Simulation summary

* gas-phase dissociative ionization e⁻ + PMe → P⁺ + CH3 + 2 e⁻: ωB97M-V//ωB97X-D3(BJ) (remark: not checked against measurements) thermochemical threshold energy at 0 K 13.04 eV
* ion-pair production in the gas phase (e + HN3 → NNN⁺ + H⁻ + e), parent molecule: hydrazoic acid: CCSD(T)//ωB97X-D3(BJ) (remark: not checked against measurements) thermochemical threshold energy at 0 K 14.07 eV
* gas-phase ion-pair formation e⁻ + IrCp(NH3) → IrCp⁻ + NH3⁺ + e⁻: B2GP-PLYP-D3(BJ)//ωB97X-D3(BJ) (remark: not checked against measurements) thermochemical threshold energy at 0 K 10.56 eV
* gas-phase dissociative ionization e⁻ + BMe(NH2)2 → B(NH2)2 + CH3⁺ + 2 e⁻: r2SCAN-D4//ωB97X-D3(BJ) (remark: not checked against measurements) thermochemical threshold energy at 0 K 14.26 eV
* gas-phase dissociative electron attachment e⁻ + MgH(NEtMe) → MgH⁻ + NEtMe: ωB97M-V//ωB97X-D3(BJ) (remark: not checked against measurements) thermochemical threshold energy at 0 K 2.17 eV
* gas-phase dissociative electron attachment e⁻ + THF → C4H7O (SMILES [CH]1CCCO1) + H⁻, parent molecule: tetrahydrofuran: r2SCAN-D4//ωB97X-D3(BJ) (remark: not checked against measurements) thermochemical threshold energy at 0 K 3.03 eV
* gas-phase dissociative ionization e⁻ + Sc(MeCp)2 → Sc(MeCp)⁺ + MeCp + 2 e⁻: ωB97M-V//ωB97X-D3(BJ) (remark: not checked against measurements) thermochemical threshold energy at 0 K 9.75 eV
* the gas-phase ion-pair formation e⁻ + RuMeF2 → RuMeF⁺ + F⁻ + e⁻: CCSD(T)//ωB97X-D3(BJ) (remark: not checked against measurements) thermochemical threshold energy at 0 K 9.88 eV
* gas-phase dissociative ionization e⁻ + ZrF4(py) → ZrF3(py) + F⁺ + 2 e⁻, py: pyridine: PBE0-D3(BJ)//ωB97X-D3(BJ) (remark: not checked against measurements) thermochemical threshold energy at 0 K 23.69 eV
* polar dissociation of an isolated InCl3(OH2) molecule to InCl3⁻ and H2O⁺ by electron impact: B2GP-PLYP-D3(BJ)//ωB97X-D3(BJ) (remark: not checked against measurements) thermochemical threshold energy at 0 K 10.84 eV
* gas-phase ion-pair formation e⁻ + TaCl2(NMe2) → TaCl2⁻ + NMe2⁺ + e⁻: CCSD(T)//ωB97X-D3(BJ) (remark: not checked against measurements; a ground state's spin is unsure; the ion is taken intact, though it has a lower isomer) thermochemical threshold energy at 0 K 11.42 eV
* gas-phase dissociative ionization e⁻ + HMe-amd → CH3NHC(CH3)NCH2 + H⁺ + 2 e⁻, parent molecule: N,N'-dimethylacetamidine: PBE0-D3(BJ)//ωB97X-D3(BJ) thermochemical threshold energy at 0 K 17.11 eV
* gas-phase dissociative ionization e⁻ + GaHMeCl → GaMeCl + H⁺ + 2 e⁻: PBE0-D3(BJ)//ωB97X-D3(BJ) (remark: not checked against measurements) thermochemical threshold energy at 0 K 16.81 eV
* ion-pair production in the gas phase (e + Si(O)H → SiH⁺ + O⁻ + e): B2GP-PLYP-D3(BJ)//ωB97X-D3(BJ) (remark: not checked against measurements) thermochemical threshold energy at 0 K 12.51 eV
* reaction CuCl(py)(g) + e⁻ → CuCl⁻(g) + C5H5N(g), py: pyridine: B2GP-PLYP-D3(BJ)//ωB97X-D3(BJ) (remark: not checked against measurements) thermochemical threshold energy at 0 K 0.73 eV
* gas-phase dissociative ionization e⁻ + BCl(OMe) → B(OMe)⁺ + Cl + 2 e⁻: CCSD(T)//ωB97X-D3(BJ) (remark: not checked against measurements) thermochemical threshold energy at 0 K 12.07 eV
* gas-phase EI fragmentation pathway SiF3(NCO) + e⁻ → [SiF3]⁺ + NCO + 2e⁻: PBE0-D3(BJ)//ωB97X-D3(BJ) (remark: not checked against measurements) thermochemical threshold energy at 0 K 14.60 eV
* the gas-phase dissociative ionization e⁻ + AlCpH2 → AlCpH⁺ + H + 2 e⁻: CCSD(T)//ωB97X-D3(BJ) (remark: not checked against measurements) thermochemical threshold energy at 0 K 8.72 eV
* the gas-phase dissociative ionization e⁻ + Mo(C2H4)(CO)2 → Mo(CO)2⁺ + C2H4 + 2 e⁻: ωB97M-V//ωB97X-D3(BJ) (remark: not checked against measurements) thermochemical threshold energy at 0 K 8.49 eV
* gas-phase dissociative ionization e⁻ + Zr(MeCp)2Me(OMe) → Zr(MeCp)2(OMe) + CH3⁺ + 2 e⁻: B2GP-PLYP-D3(BJ)//ωB97X-D3(BJ) (remark: not checked against measurements) thermochemical threshold energy at 0 K 12.31 eV
* loss of O⁻ from TaOCl2 on gas-phase electron attachment to leave neutral TaCl2: CCSD(T)//ωB97X-D3(BJ) (remark: not checked against measurements; a ground state's spin is unsure) thermochemical threshold energy at 0 K 6.74 eV
* F-atom loss on electron ionization of gaseous SF5Cl (products: SF4Cl⁺ + F + 2 e⁻): B2GP-PLYP-D3(BJ)//ωB97X-D3(BJ) (remark: not checked against measurements) thermochemical threshold energy at 0 K 13.17 eV
* dissociative electron capture by gaseous ZrOCl2 to give ZrCl2⁻ and atomic oxygen: B2GP-PLYP-D3(BJ)//ωB97X-D3(BJ) (remark: not checked against measurements) thermochemical threshold energy at 0 K 6.22 eV
* gas-phase dissociative electron attachment e⁻ + SiCl2(OtBu) → SiCl2 + OtBu⁻: B2GP-PLYP-D3(BJ)//ωB97X-D3(BJ) (remark: not checked against measurements) thermochemical threshold energy at 0 K 1.41 eV